Calculated properties

- ZnTe (F-43m), O on Te's site, neutral, O relaxed off the site: DFT-PBEsol length of each of the 3 shortest O–Zn contacts, counting neighbors of O and of its unrelaxed position 1.95 Å, O–Zn stretching force constant for the 3 nearest Zn atoms among the neighbors of O and of its initial site 6.2 eV/Å², distance r(O–Zn) to the 4th nearest Zn (counting atoms neighbouring O or its site before relaxation) 3.65 Å, k_stretch(O–Zn) for the 4th closest Zn to O among those adjacent to it or to its initial site -0.4 eV/Å²